Task: estimate the LDA result for BaTiO3 perovskite (1 Ca_Ti + 1 O vacancy per 8 f.u.) (lowest-energy ordering sampled, stress-free Pm structure, pseudocubic axes labeled so that a ≤ b ≤ c) (remark: not checked against measurements; a lower form of the perovskite cell exists; functionals give different space groups; the cell is polar, so this may be a frozen ferroelectric's response; includes local shifts around the defects).
Answer: polarization P from ionic displacements and formal charges 8.4 μC/cm2

Task: estimate the r2SCAN+rVV10 result for perovskite-type CaTiO3 in which hafnium replaces 5 of the titanium atoms in 8 formula units (SG P1, 1 SQS cell, unstressed, pc axes a ≤ b ≤ c) (remark: not checked against measurements; the cell is polar, so this may be a frozen ferroelectric's response; includes local shifts around the defects).
Answer: polarization P from ionic displacements and formal charges 6.0 μC/cm2

Q: What does r2SCAN+rVV10 give for perovskite-type SrTiO3 in which barium replaces 3 of the strontium atoms in 4 formula units (lowest arrangement found, (001) film at -3% biaxial strain, space group P4mm, pseudocubic axes a ≤ b) (remark: not checked against measurements; for one orientation of the dopants; the cell is polar, so this may be a frozen ferroelectric's response; omits the quantum motion that keeps real SrTiO3 non-polar; includes local shifts around the defects)?
A: The polarization P from ionic displacements and formal charges is 31.4 μC/cm2.

Q: What does LDA give for perovskite SrTiO3 with 1 Sr replaced by Na and 1 O by F in a supercell of 4 formula units (most favorable arrangement found, cell and ions relaxed, space group Cm (No. 8), referred to pseudo-cubic axes a ≤ b ≤ c) (remark: not checked against measurements; the cell is polar, so this may be a frozen ferroelectric's response; omits the quantum motion that keeps real SrTiO3 non-polar; includes local shifts around the defects)?
A: The polarization P from ionic displacements and formal charges is 14.7 μC/cm2.

Task: estimate the r2SCAN+rVV10 result for perovskite-type SrTiO3 in which barium replaces 1 of the strontium atoms in 4 formula units ((001) film clamped to the lattice of SrRuO3, space group Pm, pseudocubic axes a ≤ b) (remark: not checked against measurements; for one orientation of the dopants; the cell is polar, so this may be a frozen ferroelectric's response; omits the quantum motion that keeps real SrTiO3 non-polar; includes local shifts around the defects).
Answer: polarization P from ionic displacements and formal charges 13.4 μC/cm2

Task: estimate the GGA-PBEsol result for perovskite-type SrTiO3 in which calcium replaces 4 of the strontium atoms in 8 formula units (one quasi-random cell, (001) film clamped to the lattice of LaNiO3, space group Pm, pseudocubic axes a ≤ b) (remark: not checked against measurements; the perovskite cell's tilts and polarity may come from its cation order; for one orientation of the dopants; the cell is polar, so this may be a frozen ferroelectric's response; omits the quantum motion that keeps real SrTiO3 non-polar; includes local shifts around the defects).
Answer: polarization P from ionic displacements and formal charges 23.2 μC/cm2

Task: estimate the LDA result for a (111) superlattice of perovskite SrTiO3 and CaZrO3 (2 and 2 cation planes in turn, stress-free, space group R3, pseudocubic axes a ≤ b ≤ c) (remark: not checked against measurements; the cell is polar, so this may be a frozen ferroelectric's response; omits the quantum motion that keeps real SrTiO3 non-polar).
Answer: polarization P from ionic displacements and formal charges 32.9 μC/cm2

Q: What does r2SCAN+rVV10 give for perovskite SrTiO3 with 4 Sr replaced by La and 4 Ti by Ga in a supercell of 8 formula units (SG P1, 1 SQS cell, unstressed, pc axes a ≤ b ≤ c) (remark: not checked against measurements; the cell is polar, so this may be a frozen ferroelectric's response; omits the quantum motion that keeps real SrTiO3 non-polar; includes local shifts around the defects)?
A: The polarization P from ionic displacements and formal charges is 1.8 μC/cm2.

Q: What does GGA-PBEsol give for (Al + F)-doped rutile TiO2 (8-f.u. cell, 1 Ti replaced with Al, 1 O replaced with F) (lowest-energy arrangement considered, -2% biaxial epitaxial strain, (110) film, space group Cm, No. 8, ideal rutile axes ordered a ≤ b) (remark: not checked against measurements; the cell is polar, so this may be a frozen ferroelectric's response; undoped rutile TiO2 comes out much too soft; includes local shifts around the defects)?
A: The polarization P from ionic displacements and formal charges is 14.0 μC/cm2.

Task: estimate the LDA result for a rutile cell of 16 TiO2 formula units with 2 Ti replaced with Y and 1 O atom removed (lowest-energy configuration found, relaxed to zero stress, space group P1, parent rutile axes with a ≤ b) (remark: not checked against measurements; the rutile cell is partly reconstructed; the rutile cell can't hold a distortion that may lower it; the cell is polar, so this may be a frozen ferroelectric's response; undoped rutile TiO2 comes out much too soft; includes local shifts around the defects).
Answer: polarization P from ionic displacements and formal charges 10.4 μC/cm2

Task: estimate the LDA result for perovskite-type SrTiO3 in which tin replaces 2 of the titanium atoms in 8 formula units (one quasi-random cell, stress-free, space group Cmc21, pseudocubic axes a ≤ b ≤ c) (remark: not checked against measurements; the cell is polar, so this may be a frozen ferroelectric's response; omits the quantum motion that keeps real SrTiO3 non-polar; includes local shifts around the defects).
Answer: polarization P from ionic displacements and formal charges 7.0 μC/cm2

Q: What does LDA give for rutile TiO2–SnO2 with (001) superlattice ordering (1 and 1 cation planes in turn, stress-free, space group Cmm2, the ideal rutile cell's axes a ≤ b) (remark: not checked against measurements; the cell is polar, so this may be a frozen ferroelectric's response; undoped rutile TiO2 comes out much too soft)?
A: The polarization P from ionic displacements and formal charges is 9.2 μC/cm2.